When Al2In4N3Sb3 (#8) is calculated with GGA-PBE, the average nearest-neighbor distance at the 4-coordinate Sb site is 2.973 angstrom.